{"formula": "bare Cu(111)", "case": "inhibitor layer of methanethiol (bound by MeSH → CH3S* + ½ H2), 1.48 nm² cell", "xc": "r2SCAN+rVV10", "remark": "this method missed its lab check on layers' densities and losses", "maximum coverage before sites run out or added molecules gain over 0.9 eV less than the first [molecules per nm²]": 6.1}
{"formula": "amorphous Si3N4, surface groups: 4.3 NH2/nm² + 4.3 NH/nm²", "case": "reaction [C2H3O2]* + MoF6 → F* + [C2H3O2]MoF5 at a full inhibitor layer of acetic acid (bound by AcOH + NH2* → C2H3O2* + NH3; 4.3 per nm²), less one molecule per cell,, simulation cell cross-section 1.16 nm²", "xc": "optB88-vdW//r2SCAN+rVV10", "remark": "not checked against measurements; a higher saddle may lie on the way; an unconfirmed saddle; its edge-sharing tetrahedra may be unusually reactive; one patch of a glass that a learned potential made; the slab has a lower form", "ΔE‡ relative to the separated reactants [eV]": 0.53, "barrier height measured from the adsorbed state [eV]": 1.31}
{"formula": "adsorbate-free In2O3(111) (bixbyite)", "case": "reaction In* + GeCl4(g) → [1 Ge in In's place, with 1 Cl adsorbed]* + InCl3(g) at a top In atom (originally bonded to 5 O), 1.78 nm^2 surface supercell", "xc": "ωB97M-V//r2SCAN+rVV10", "remark": "not checked against measurements", "energy change of the conversion reaction [eV]": -0.97}
{"formula": "surface-bound HCHO on (210)-oriented HfSi (silicon termination, axial lengths b < c < a)", "xc": "detailed balance with unit sticking on r2SCAN+rVV10//rev-vdW-DF2", "remark": "the same calculation in rev-vdW-DF2 missed its lab check on binding energies", "log10 of the desorption rate constant in s⁻¹ at 200 °C": -4.3, "log10 of the desorption rate constant in s⁻¹ at 300 °C": -0.6, "log10 of the desorption rate constant in s⁻¹ at 400 °C": 2.0}
{"formula": "H-terminated Si(111) (one H per surface Si) after addition of 1.7 HF per nm²", "case": "recoil ejection of SiHF2 from the surface, COM kick to SiHF2 along the outward normal, E_recoil = 4.473 eV, 1 Si-Si bond to slab, group's Si at depth 0.65 Å from topmost atom, A_cell = 1.15 nm², T = 0 K, one run", "xc": "r2SCAN molecular dynamics", "ΔE_pot(t = 14.8 fs) [eV]": 0.63, "ΔE_pot(t = 31.3 fs) [eV]": 1.39, "ΔE_pot(t = 50.8 fs) [eV]": 2.25, "ΔE_pot(t = 77.8 fs) [eV]": 3.32, "ΔE_pot(t = 115.3 fs) [eV]": 3.77}
{"formula": "gas-phase oxygen transfer Rh(acac)(CO) + N2O → RhO(acac)(CO) + N2", "case": "acac: acetylacetonate", "xc": "transition-state theory with Eckart tunneling on ωB97M-V//ωB97X-D3(BJ)", "remark": "this method missed its lab check on rates; spin-contaminated; needs a change of spin, so may be far slower", "log10 of the singlet-channel high-pressure limiting rate coefficient in cm³ molecule⁻¹ s⁻¹ at 100 °C": -21.4, "log10 of the singlet-channel high-pressure limiting rate coefficient in cm³ molecule⁻¹ s⁻¹ at 200 °C": -19.7, "log10 of the singlet-channel high-pressure limiting rate coefficient in cm³ molecule⁻¹ s⁻¹ at 300 °C": -18.6, "log10 of the singlet-channel high-pressure limiting rate coefficient in cm³ molecule⁻¹ s⁻¹ at 400 °C": -17.8}
{"formula": "AlAs (aluminium arsenide)", "case": "Zn_i, defect charge of +2", "xc": "HSE", "Zn self-force constant (same in all directions) [eV/Å²]": 5.5}
{"formula": "hydroxylated m-ZrO2(-111) at a bridging OH coverage of 4.5 nm⁻²", "case": "C atom (in CHO2; bonded to H and 2 O) of reacted HCOOH (split into CHO2 (on Zr) and H (on O)), surface coverage 0.75 nm⁻²", "xc": "PBEsol ΔSCF on r2SCAN+rVV10 geometries", "remark": "not checked against measurements; other products may be lower; less sure, as electrons probably drifted into a level that the hole pulls down", "C 1s CLS (ref. C bonded to H and 2 O in HCOOH gas) [eV]": -2.24}
{"formula": "clean RuAl(110) surface", "case": "reacted trisilylamine (split into H4NSi3 (on Al and Ru) and 5 × H (on Ru)), surface coverage 1.00 nm⁻²", "xc": "r2SCAN on r2SCAN+rVV10 geometries", "remark": "other products may be lower", "Φ_(surface+adsorbate) [eV]": 5.09}
{"formula": "reaction Ru(C6H6)(chd)(g) + 6 N2H4(g) → Ru(s) + 12 HCN(g) + 13 H2(g)", "case": "chd: 1,3-cyclohexadiene", "xc": "RPBE//rev-vdW-DF2", "remark": "this method missed its lab check, putting depositions too far uphill", "electronic energy change of the reaction, ΔE [eV]": 11.00, "ΔrG at 200 °C, pi = 1 bar for every gas [eV]": -4.90, "ΔrG at 300 °C, pi = 1 bar for every gas [eV]": -7.45, "ΔrG at 400 °C, pi = 1 bar for every gas [eV]": -10.05}
{"formula": "initially bare rutile TiO2(110) surface at HCl coverage of 1.7 nm⁻²", "case": "1.15 nm^2 surface supercell", "xc": "r2SCAN+rVV10", "remark": "sensitive to the slab's thickness", "number of broken back bonds per cell": 0.0}
{"formula": "reaction MoF5* + SiCl3* → MoF4* + SiCl3F* on Si-terminated hexagonal MoSi2(10-11)", "xc": "optB88-vdW//rev-vdW-DF2", "remark": "this method puts whole depositions too far uphill; the surface itself rearranges", "energy of reaction with all species adsorbed separately [eV]": -0.33}